Computed values

We ran r2SCAN+rVV10 on Y2InAl2 (Cmmm) and found that its elongation of the equilibrium shape is 1.13, its flatness of the equilibrium shape is 1.046, its share of the equilibrium shape on its main form of face is 28 %, its mean surface energy of the equilibrium shape is 1.32 J/m², its formation energy of a 5 nm particle is -0.340 eV per atom and its sphericity of the equilibrium shape is 0.95. When HfBeSi (P6_3/mmc) is calculated with DFT-r2SCAN, the elongation of the equilibrium shape is 1, the flatness of the equilibrium shape is 1.049, the mean surface energy of the equilibrium shape is 2.15 J/m², the formation energy of a 5 nm particle is -0.442 eV per atom and the sphericity of the equilibrium shape is 0.93. When HfSi2O6 (C2/c) is calculated with DFT-r2SCAN, the elongation of the equilibrium shape is 1.23, the flatness of the equilibrium shape is 1.02, the share of the equilibrium shape on its main form of face is 44 %, the mean surface energy of the equilibrium shape is 1.06 J/m², the formation energy of a 5 nm particle is -3.141 eV per atom and the sphericity of the equilibrium shape is 0.86. When CuV6O15 (P1) is calculated with DFT-r2SCAN, the elongation of the equilibrium shape is 1.2, the flatness of the equilibrium shape is 1.655, the share of the equilibrium shape on its main form of face is 46 %, the mean surface energy of the equilibrium shape is 0.48 J/m², the formation energy of a 5 nm particle is -2.323 eV per atom and the sphericity of the equilibrium shape is 0.83. When Mn3Pd5 (Cmmm) is calculated with DFT-r2SCAN, the elongation of the equilibrium shape is 1.019, the flatness of the equilibrium shape is 1, the mean surface energy of the equilibrium shape is 1.64 J/m², the formation energy of a 5 nm particle is -0.285 eV per atom and the sphericity of the equilibrium shape is 0.94. We ran DFT-r2SCAN on MnFe4Ga (P-1) and found that its elongation of the equilibrium shape is 1.02, its flatness of the equilibrium shape is 1.04, its share of the equilibrium shape on its main form of face is 11 %, its mean surface energy of the equilibrium shape is 2.015 J/m², its formation energy of a 5 nm particle is 0.150 eV per atom and its sphericity of the equilibrium shape is 0.96. We ran r2SCAN+rVV10 on Sc4Sb3Te (Cmmm) and found that its elongation of the equilibrium shape is 1.05, its flatness of the equilibrium shape is 1, its mean surface energy of the equilibrium shape is 0.682 J/m², its formation energy of a 5 nm particle is -1.048 eV per atom and its sphericity of the equilibrium shape is 0.81. When monoclinic NiWO4 is calculated with r2SCAN+U+rVV10, the elongation of the equilibrium shape is 1.1, the flatness of the equilibrium shape is 1.22, the share of the equilibrium shape on its main form of face is 24 %, the mean surface energy of the equilibrium shape is 1.18 J/m², the formation energy of a 5 nm particle is -1.844 eV per atom and the sphericity of the equilibrium shape is 0.93. When Sc4AsS3 (I4/mmm) is calculated with r2SCAN+rVV10, the elongation of the equilibrium shape is 1, the flatness of the equilibrium shape is 1.01, the mean surface energy of the equilibrium shape is 0.817 J/m², the formation energy of a 5 nm particle is -1.890 eV per atom and the sphericity of the equilibrium shape is 0.81. When Ti3Cu4 (I4/mmm) is calculated with DFT-r2SCAN, the elongation of the equilibrium shape is 1.05, the flatness of the equilibrium shape is 1, the mean surface energy of the equilibrium shape is 2.113 J/m², the formation energy of a 5 nm particle is 0.088 eV per atom and the sphericity of the equilibrium shape is 0.95. We ran DFT-r2SCAN on CuAl2-type FeSn2 and found that its elongation of the equilibrium shape is 1, its flatness of the equilibrium shape is 1.126, its mean surface energy of the equilibrium shape is 0.77 J/m², its formation energy of a 5 nm particle is 0.245 eV per atom and its sphericity of the equilibrium shape is 0.92. We ran DFT-r2SCAN on Ni7Cu2 (P-31m) and found that its elongation of the equilibrium shape is 1, its flatness of the equilibrium shape is 1.01, its mean surface energy of the equilibrium shape is 2.097 J/m², its formation energy of a 5 nm particle is 0.219 eV per atom and its sphericity of the equilibrium shape is 0.93. When alpha-GaPO4 (P3_121) is calculated with DFT-r2SCAN (remark: with most of the surface rearranged), the elongation of the equilibrium shape is 1, the flatness of the equilibrium shape is 1.07, the share of the equilibrium shape on its main form of face is 96 %, the mean surface energy of the equilibrium shape is 0.74 J/m², the formation energy of a 5 nm particle is -2.216 eV per atom and the sphericity of the equilibrium shape is 0.82. We ran DFT-r2SCAN on Dy5Hf3N8 (R-3m) and found that its elongation of the equilibrium shape is 1.01, its flatness of the equilibrium shape is 1, its share of the equilibrium shape on its main form of face is 100 %, its mean surface energy of the equilibrium shape is 1.38 J/m², its formation energy of a 5 nm particle is -1.837 eV per atom and its sphericity of the equilibrium shape is 0.81. We ran DFT-r2SCAN on La3As2Se (Immm) and found that its elongation of the equilibrium shape is 1, its flatness of the equilibrium shape is 1.007, its mean surface energy of the equilibrium shape is 0.63 J/m², its formation energy of a 5 nm particle is -1.861 eV per atom and its sphericity of the equilibrium shape is 0.81. When Zr2TaGe2 (P4/mbm) is calculated with DFT-r2SCAN, the elongation of the equilibrium shape is 1, the flatness of the equilibrium shape is 1.02, the mean surface energy of the equilibrium shape is 2.023 J/m², the formation energy of a 5 nm particle is -0.497 eV per atom and the sphericity of the equilibrium shape is 0.96. When CaY5Bi6 (C2/m) is calculated with r2SCAN+rVV10, the elongation of the equilibrium shape is 1, the flatness of the equilibrium shape is 1.004, the mean surface energy of the equilibrium shape is 0.67 J/m², the formation energy of a 5 nm particle is -0.899 eV per atom and the sphericity of the equilibrium shape is 0.81. We ran DFT-r2SCAN on Fe3Co4Ge2 (P-3m1) and found that its elongation of the equilibrium shape is 1, its flatness of the equilibrium shape is 1, its mean surface energy of the equilibrium shape is 2.024 J/m², its formation energy of a 5 nm particle is 0.029 eV per atom and its sphericity of the equilibrium shape is 0.93. When Sr4V4O11 (Pm) is calculated with DFT-r2SCAN (remark: with most of the surface rearranged), the elongation of the equilibrium shape is 1.02, the flatness of the equilibrium shape is 1.13, the share of the equilibrium shape on its main form of face is 22 %, the mean surface energy of the equilibrium shape is 1.017 J/m² and the formation energy of a 5 nm particle is -2.846 eV per atom. When Hf6CoBi2 (P-62m) is calculated with r2SCAN+rVV10, the elongation of the equilibrium shape is 1.14, the flatness of the equilibrium shape is 1, the share of the equilibrium shape on its main form of face is 35 %, the mean surface energy of the equilibrium shape is 1.72 J/m², the formation energy of a 5 nm particle is -0.011 eV per atom and the sphericity of the equilibrium shape is 0.96. We ran DFT-r2SCAN on Th2Ru (C2/m) and found that its elongation of the equilibrium shape is 1.27, its flatness of the equilibrium shape is 1.04, its share of the equilibrium shape on its main form of face is 22 %, its mean surface energy of the equilibrium shape is 1.10 J/m², its formation energy of a 5 nm particle is -0.168 eV per atom and its sphericity of the equilibrium shape is 0.92. When Ti3Sn (Pm-3m) is calculated with r2SCAN+rVV10, the elongation of the equilibrium shape is 1, the flatness of the equilibrium shape is 1, the mean surface energy of the equilibrium shape is 1.708 J/m² and the formation energy of a 5 nm particle is -0.069 eV per atom. We ran r2SCAN+rVV10 on Hg4MnIn2Te8 (I-4m2) and found that its elongation of the equilibrium shape is 1, its flatness of the equilibrium shape is 1.013, its share of the equilibrium shape on its main form of face is 67 %, its mean surface energy of the equilibrium shape is 0.32 J/m², its formation energy of a 5 nm particle is -0.224 eV per atom and its sphericity of the equilibrium shape is 0.90. When RbCu3Te2 (C2/m) is calculated with r2SCAN+rVV10, the elongation of the equilibrium shape is 1.14, the flatness of the equilibrium shape is 1.07, the share of the equilibrium shape on its main form of face is 26 %, the mean surface energy of the equilibrium shape is 0.43 J/m², the formation energy of a 5 nm particle is -0.308 eV per atom and the sphericity of the equilibrium shape is 0.937.